Within PBEsol, RbIrPO6 (space group P312) is found to have a net magnetic moment of 0.12 μB/atom.

ordered MgTiIrIn0.5Al0.5 (space group P-4m2, No. 115) ((001) in-plane biaxial strain of +1%) was studied in MVS, where its hole mass (harmonic mean over directions) equals 0.685 m_e and its median energy of the optical transitions equals 2.784 eV.

Within MACE-MPA-0 (machine-learned potential), ordered LaAgZn0.5Cd0.5 (space group P-3m1, No. 164) is found to have an elastic constant C44 of 21.01 GPa, a Poisson's ratio (Hill average) of 0.320, a longitudinal speed of sound in a polycrystal of 3.253 km/s, a transverse speed of sound in a polycrystal of 1.673 km/s and an elastic Debye temperature of 190.5 K.

Within HSE06, MgMoN2 (space group P63/mmc) is found to have a theoretical smallest direct gap of 2.457 eV and a median energy of the optical transitions of 6.261 eV.